{"formula": "TmCrGe", "sg": "Pnma", "xc": "r²SCAN", "remark": "4f moments left out", "largest atomic moment [μB]": 3.48, "magnetisation [T]": 0.00, "size of the spin polarisation at Fermi level [%]": 0.00, "lead of parallel spins over the best other order [meV per magnetic atom]": -301}
{"formula": "CoSi2Y4", "sg": "P21", "xc": "r²SCAN", "largest atomic moment [μB]": 1.30, "magnetisation [T]": 0.00, "size of the spin polarisation at Fermi level [%]": 0.00, "lead of parallel spins over the best other order [meV per magnetic atom]": -9}
{"formula": "FePd14Ti5", "sg": "P4/m", "xc": "r²SCAN", "largest atomic moment [μB]": 2.86, "magnetisation [T]": 0.05, "size of the spin polarisation at Fermi level [%]": 85, "lead of parallel spins over the best other order [meV per magnetic atom]": 7}
{"formula": "F7Na2Os", "sg": "P-1", "xc": "r²SCAN", "remark": "the magnetic order is undecided", "largest atomic moment [μB]": 1.42, "magnetisation [T]": 0.08, "lead of parallel spins over the best other order [meV per magnetic atom]": 0.0}
{"formula": "WFe6Si", "sg": "P4/mmm", "xc": "r²SCAN", "largest atomic moment [μB]": 2.78, "magnetisation [T]": 1.43, "size of the spin polarisation at Fermi level [%]": 24, "lead of parallel spins over the best other order [meV per magnetic atom]": 91}
{"formula": "NiTe5Zn3", "sg": "Cmcm", "xc": "r2SCAN+rVV10", "remark": "the magnetic order is undecided", "largest atomic moment [μB]": 0.50, "magnetisation [T]": 0.02, "size of the spin polarisation at Fermi level [%]": 66, "lead of parallel spins over the best other order [meV per magnetic atom]": 1}
{"formula": "Co15CrSc8", "sg": "R-3m", "xc": "r²SCAN", "largest atomic moment [μB]": 2.52, "magnetisation [T]": 0.68, "size of the spin polarisation at Fermi level [%]": 52, "lead of parallel spins over the best other order [meV per magnetic atom]": 33}
{"formula": "Nb2VN3", "sg": "P63/mmc", "xc": "r²SCAN", "largest atomic moment [μB]": 1.27, "magnetisation [T]": 0.00, "size of the spin polarisation at Fermi level [%]": 0.00, "lead of parallel spins over the best other order [meV per magnetic atom]": -189}
{"formula": "Eu3Hf3Sb4", "sg": "P-6m2", "xc": "r²SCAN", "remark": "the magnetic order is undecided", "largest atomic moment [μB]": 6.96, "magnetisation [T]": 0.81, "size of the spin polarisation at Fermi level [%]": 43, "lead of parallel spins over the best other order [meV per magnetic atom]": 0.0}
{"formula": "CoSbO2(PO4)", "sg": "P1", "xc": "r2SCAN+U+rVV10", "largest atomic moment [μB]": 2.56, "magnetisation [T]": 0.00, "lead of parallel spins over the best other order [meV per magnetic atom]": -0.8}
{"formula": "B2Mg2NiRh5", "sg": "P4/mbm", "xc": "r²SCAN", "largest atomic moment [μB]": 1.01, "magnetisation [T]": 0.14, "size of the spin polarisation at Fermi level [%]": 9, "lead of parallel spins over the best other order [meV per magnetic atom]": 14}
{"formula": "AsFeMn2", "sg": "Pmmm", "xc": "r²SCAN", "largest atomic moment [μB]": 3.69, "magnetisation [T]": 0.49, "size of the spin polarisation at Fermi level [%]": 31, "lead of parallel spins over the best other order [meV per magnetic atom]": -113}
{"formula": "In2IrO5", "sg": "Pc", "xc": "r²SCAN", "largest atomic moment [μB]": 0.29, "magnetisation [T]": 0.01, "size of the spin polarisation at Fermi level [%]": 46, "lead of parallel spins over the best other order [meV per magnetic atom]": -6}
{"formula": "AgFe3Ru3", "sg": "P3m1", "xc": "r²SCAN", "largest atomic moment [μB]": 2.99, "magnetisation [T]": 0.00, "size of the spin polarisation at Fermi level [%]": 0.00, "lead of parallel spins over the best other order [meV per magnetic atom]": -162}
{"formula": "NiP2Se7", "sg": "P-1", "xc": "r2SCAN+rVV10", "largest atomic moment [μB]": 1.32, "magnetisation [T]": 0.00, "lead of parallel spins over the best other order [meV per magnetic atom]": -59}
{"formula": "U2Co3Al", "sg": "R-3m", "xc": "r²SCAN", "largest atomic moment [μB]": 1.09, "magnetisation [T]": 0.40, "size of the spin polarisation at Fermi level [%]": 46, "lead of parallel spins over the best other order [meV per magnetic atom]": 11}
{"formula": "InLa2NiO6", "sg": "P-1", "xc": "r2SCAN+U", "remark": "the magnetic order is undecided", "largest atomic moment [μB]": 1.16, "magnetisation [T]": 0.09, "lead of parallel spins over the best other order [meV per magnetic atom]": 0.0}
{"formula": "Cu6LaO8Tl", "sg": "Fm-3m", "xc": "r2SCAN+U", "largest atomic moment [μB]": 0.57, "magnetisation [T]": 0.00, "lead of parallel spins over the best other order [meV per magnetic atom]": -77.9}
{"formula": "Fe4MoTa", "sg": "P63mc", "xc": "r²SCAN", "largest atomic moment [μB]": 2.67, "magnetisation [T]": 1.50, "size of the spin polarisation at Fermi level [%]": 10, "lead of parallel spins over the best other order [meV per magnetic atom]": 38}
{"formula": "Bi2FeO6Pd", "sg": "P-1", "xc": "r2SCAN+U+rVV10", "largest atomic moment [μB]": 3.91, "magnetisation [T]": 0.00, "lead of parallel spins over the best other order [meV per magnetic atom]": -1}
{"formula": "CuHgO2", "sg": "I41/a", "xc": "r2SCAN+U", "largest atomic moment [μB]": 0.65, "magnetisation [T]": 0.00, "lead of parallel spins over the best other order [meV per magnetic atom]": -18}
{"formula": "BiFe2O5", "sg": "Pbam", "xc": "r2SCAN+U", "largest atomic moment [μB]": 3.89, "magnetisation [T]": 0.00, "size of the spin polarisation at Fermi level [%]": 0.00, "lead of parallel spins over the best other order [meV per magnetic atom]": -119}
{"formula": "GaMn2Si", "sg": "P21", "xc": "r²SCAN", "largest atomic moment [μB]": 2.95, "magnetisation [T]": 0.00, "size of the spin polarisation at Fermi level [%]": 0.00, "lead of parallel spins over the best other order [meV per magnetic atom]": -6}
{"formula": "YPtTiTe5", "sg": "P-1", "xc": "r2SCAN+rVV10", "remark": "the magnetic order is undecided", "largest atomic moment [μB]": 0.69, "magnetisation [T]": 0.02, "size of the spin polarisation at Fermi level [%]": 2, "lead of parallel spins over the best other order [meV per magnetic atom]": -21}
{"formula": "Y2CrCo3", "sg": "R-3m", "xc": "GGA-PBEsol", "remark": "the magnetic order is undecided", "largest atomic moment [μB]": 0.62, "magnetisation [T]": 0.00, "size of the spin polarisation at Fermi level [%]": 0.00, "lead of parallel spins over the best other order [meV per magnetic atom]": -2}
{"formula": "Cu4F2O6Se", "sg": "C2", "xc": "r2SCAN+U", "largest atomic moment [μB]": 0.70, "magnetisation [T]": 0.00, "lead of parallel spins over the best other order [meV per magnetic atom]": -9}
{"formula": "CoNiS4", "sg": "P21/c", "xc": "r²SCAN", "largest atomic moment [μB]": 1.27, "magnetisation [T]": 0.13, "size of the spin polarisation at Fermi level [%]": 100, "lead of parallel spins over the best other order [meV per magnetic atom]": -24}
{"formula": "CrTeI", "sg": "P41212", "xc": "r2SCAN+rVV10", "largest atomic moment [μB]": 3.16, "magnetisation [T]": 0.40, "lead of parallel spins over the best other order [meV per magnetic atom]": 18}
{"formula": "Fe2AlSn", "sg": "Pmn21", "xc": "r²SCAN", "largest atomic moment [μB]": 2.48, "magnetisation [T]": 0.00, "size of the spin polarisation at Fermi level [%]": 0.00, "lead of parallel spins over the best other order [meV per magnetic atom]": -15}
{"formula": "NiSO3·5H2O", "sg": "P1", "xc": "r2SCAN+rVV10", "largest atomic moment [μB]": 1.64, "magnetisation [T]": 0.00, "lead of parallel spins over the best other order [meV per magnetic atom]": -1}
{"formula": "Ca3Nd3Cu3AlO12", "sg": "P4/nmm", "xc": "r²SCAN", "remark": "4f moments left out", "largest atomic moment [μB]": 0.49, "magnetisation [T]": 0.00}
{"formula": "Al4Co2Ir", "sg": "I4/mmm", "xc": "r²SCAN", "largest atomic moment [μB]": 0.67, "magnetisation [T]": 0.00, "size of the spin polarisation at Fermi level [%]": 0.00, "lead of parallel spins over the best other order [meV per magnetic atom]": -21.1}